First-principles data

Compound & System & Method & Remark & Removal energy at the easiest site found, with any ligands taken from the surface [eV] \\
\hline
TiO2-terminated (001) surface of tetragonal SrTiO3, bare before adsorbing 14.9 HCl per nm² & removal of one surface atom as H2O(g), 1.21 nm² slab cell & RPBE//r2SCAN+rVV10 & not checked against measurements; a rebuilt layer, which a real surface needn't reach; an upper bound & 0.12 \\
surface formed by adsorbing HBr on bare rutile GeO2(110) at an areal density of 8.4 nm⁻² & removal of one surface atom as GeBr4(g), 1.07 nm² slab cell & HSE06//r2SCAN+rVV10 & not checked against measurements; a rebuilt layer, which a real surface needn't reach; an upper bound; sensitive to the slab's thickness & 0.09 \\
C54-type TiSi2(001), clean and reconstructed, after F adsorption at 23.0 nm⁻² & removal of one surface atom as TiF4(g), 1.57 nm² slab cell & r2SCAN+rVV10 & not checked against measurements; a rebuilt layer, which a real surface needn't reach; an upper bound; r2SCAN+rVV10's magnetism here may be an artefact & 3.50 \\
NH2/H-terminated GaN(10-10) (NH2 on every top Ga, H on every top N) with 8.1 HCl nm⁻² adsorbed & removal of one surface atom as NH3(g), 0.99 nm² slab cell & rev-vdW-DF2//r2SCAN+rVV10 & not checked against measurements; an upper bound & 0.62 \\